Computed values

V2TeSe3 (space group P-3m1, #164)
functional: HSE06+D3(BJ)
remark: doubtful: the cell and its end members may not have kept one structure
formation energy referenced to the P-3m1 phases of VTe2 and VSe2: -9.582 meV per atom